- amorphous mixed oxide of indium, gallium and zinc in the atomic proportions 4:1:1, Ga atom (bonded to 4 O; 2.56 Å from the defect) at an O vacancy (charge 0; the missing O was bonded to 2 In and 1 Ga; nearest metals In at 1.3 Å, In at 1.9 Å, Ga at 2.6 Å, Zn at 3.1 Å and In at 3.9 Å): r2SCAN (remark: not checked against measurements; a learned potential made the glass; with the core hole its sign may differ) initial-state Ga 1s binding-energy shift (relative to its element's mean in the defect-free film) 0.21 eV, initial-state Ga 1s binding-energy shift (relative to the same atom without the defect) 0.49 eV
- clean Ge(001)-2×1, reaction SnH4(g) → SnH3* + H* (dissociative adsorption; SnH3 goes to the Sn atom and H to the Ge atom) at the two atoms of one dimer (bare Ge and bare Sn), 2.56 nm² cell: r2SCAN+rVV10 (remark: not checked against measurements) adsorption energy before reaction (negative if bound) -0.59 eV, reaction energy (from the separated reactants to the product, at the best site found) -1.69 eV
- Ga(OH)F(H₂O)–NHGa(OH)₂(H₂O) + H2O (aqueous Ga–N cleavage, GaN cluster model), hydrolysis in pure water, 3 additional explicit water molecules: PBE0-D3(BJ)/SMD//B3LYP-D4 (remark: this method missed its lab check; the change with temperature is unreliable; the metal has fewer neighbors than in many solids, so may react far more easily than its film; the metal may hold too few waters; ωB97M-V's barriers on metals are below measured ones; forms with a further bridge, which can be much lower, were left out) log10 of the Eyring rate per bond in s⁻¹ (80 °C, in pure water) 4.1, log10 of the Eyring rate per bond in s⁻¹ (160 °C, in pure water) 4.1
- single ZrS₂ sheet placed on a single polar sheet of CuGaP₂Se₆, (√3×√3)R30° on (1×1), polar layer strained to fit, with ZrS₂ on its Cu-free face and its dipole pointing away from that face: rev-vdW-DF2 with spin-orbit coupling (remark: not checked against measurements) valence band maximum relative to the vacuum above (at Γ in the supercell's folded zone) -5.928 eV, share of the valence band maximum on layer 1 from the bottom 100 %, share of the valence band maximum on layer 2 from the bottom 0.00 %, conduction band minimum relative to the vacuum above (at M in the supercell's folded zone) -5.503 eV, share of the conduction band minimum on layer 1 from the bottom 3 %, share of the conduction band minimum on layer 2 from the bottom 97 %
- rearranged form of α-cristobalite SiO2(101) with NH2, after adsorbing 0.6 HCl per nm², reaction HCl(g) → HCl(surface, split or whole), 1.63 nm² cell: RPBE//r2SCAN+rVV10 (remark: not checked against measurements; the surface is metastable, as it has a lower form) mean reaction energy (from zero up to this coverage) -0.36 eV
- Ge(100)-(2×1), with one H on each dimer atom, etch step (*Ge)2(*GeH)GeCl + H2O(g) → (*Ge)2GeCl(OH) + *GeH2 (H2O breaking the Ge-Ge dimer bond), 1.28 nm² cell: transition-state theory on r2SCAN+rVV10 (remark: this method missed its lab check on barriers) log10 of the rate of crossing the barrier in s⁻¹ (from the gas at 1 Torr, per free site, 25 °C) -13.8, log10 of the rate of crossing the barrier in s⁻¹ (from the gas at 1 Torr, per free site, 250 °C) -6.8, log10 of the rate of crossing the barrier in s⁻¹ (from the gas at 1 Torr, per free site, 600 °C) -2.9, log10 of the rate constant of crossing the barrier in s⁻¹ (from the adsorbed state, 25 °C) -9.2, log10 of the rate constant of crossing the barrier in s⁻¹ (from the adsorbed state, 250 °C) -0.3, log10 of the rate constant of crossing the barrier in s⁻¹ (from the adsorbed state, 600 °C) 4.4
- wurtzite gallium nitride, defect pair of Ga-site Fe and Ga-site Ge, charge 0, spin 2, about C1 symmetry, nucleus: Ga with 4 N at 1.92 to 1.96 Å, 3.15 Å from the atom with the most spin, the higher in isotropic coupling's size of 2 such: HSE06 (remark: the isotropic part lacks core polarization) principal ⁶⁹Ga hyperfine value (smallest in size) 9.07 MHz, principal ⁶⁹Ga hyperfine value (middle in size) 9.90 MHz, principal ⁶⁹Ga hyperfine value (largest in size) 11.8 MHz
- missing nitrogen atom near the interface of Al₀.₅Ga₀.₅N coherently grown on GaN(0001), 1.6 Å into GaN from interface 1, Ga-face GaN (0001) / Al₀.₅Ga₀.₅N, 4-fold Ga coordination: HSE06 (remark: one site in one model; this method missed its lab check) transition level above valence band of Al0.5Ga0.5N (+1/0) 3.49 eV, transition level below conduction band of Al0.5Ga0.5N (+1/0) 0.66 eV, transition level above valence band of GaN (0/-1) 3.17 eV, transition level below conduction band of GaN (0/-1) 0.04 eV, transition level above valence band of Al0.5Ga0.5N (0/-1) 3.56 eV, transition level below conduction band of Al0.5Ga0.5N (0/-1) 0.59 eV
- a single Zr adatom at a B step (with a triangular microfacet) of Hf(0001): r2SCAN+rVV10 (remark: this method missed its lab check on metal adatoms; the slab's magnetism may be an artefact) adsorption energy at the step's foot, from the free atom (negative if bound) -5.844 eV
- MoSi₂(110) surface step SiHBr(a) → SiBr(a) + H(a) (tetragonal phase, Mo/Si-terminated): r2SCAN+rVV10//rev-vdW-DF2 (remark: not checked against measurements) reaction energy (each species adsorbed separately) 0.14 eV
- TaSi₂ (tantalum disilicide) in P6₂22, defect pair of the B interstitial and the Ta vacancy, in a hole beside the vacant site: r2SCAN + defect scattering theory (remark: not checked against measurements) residual resistivity in the dilute limit (averaged over directions) 75.9 μΩ cm per at.%, residual resistivity in the dilute limit (along a) 91.6 μΩ cm per at.%, residual resistivity in the dilute limit (along c) 44.5 μΩ cm per at.%
- β-Si₃N₄(0001) with 6.0 × 10¹⁴ OH/cm² and 6.0 × 10¹⁴ NH/cm², etch step (*N)2(*NH)Si(OH) + HF(g) + NH3(g) → (*N)(*NH)SiF(OH) + *NH + NH3(g) (HF breaking the Si-N back bond (to *N), with NH3 as the proton's relay), 1.50 nm² supercell: r2SCAN+rVV10 (remark: a proton is already shared or passed in the adsorbed state; the saddle covers only a later part of the step; the surface is metastable, as it has a lower form) zero-point correction to the activation barrier (from the adsorbed state) -0.06 eV
- amorphous mixed oxide of indium, gallium and zinc in the atomic proportions 2:1:3, H atom (neighbours In at 1.80 Å (which has 4 O), In at 2.27 Å (5 O); nearest O at 2.39 and 2.64 Å) at an O vacancy holding one H (charge -1; as H on metal; the missing O was bonded to 3 In and 1 Zn; nearest metals In at 2.0 Å, Zn at 2.4 Å, In at 2.4 Å, In at 2.5 Å and Zn at 2.9 Å): HSE06 on r2SCAN geometries (remark: such values missed their lab check, which had only other elements; a learned potential made the glass; metals trap two of the electrons, and in HSE06 such forms are almost never as stable as charge +1; includes a lasting rearrangement of the glass) quadrupole coupling C_Q of ²H 0.047 MHz, field-gradient asymmetry η 0.24
- B(NCO)₂ + NCO dissociation channel of the isolated B(NCO)₃ molecule: CCSD(T)//ωB97X-D3(BJ) (remark: not checked against measurements) bond dissociation energy at 0 K 5.67 eV
- sapphire (alumina), Al-site Ca, charge 0, spin 1/2, about C1 symmetry, nucleus: Al with 6 O at 1.84 to 2.00 Å, 1.87 Å from the atom with the most spin: r2SCAN on HSE06 geometries (remark: the sign means little, as η is near 1) quadrupole coupling eQVzz/h of ²⁷Al -2.13 MHz
- MoO2(acac)2 adsorbed on Mo(110) precovered with 4.6 NH per nm², 1.75 nm² cell, acac: acetylacetonate: rev-vdW-DF2 (remark: this method missed its lab check on clean surfaces) adsorption energy (negative if bound) -5.50 eV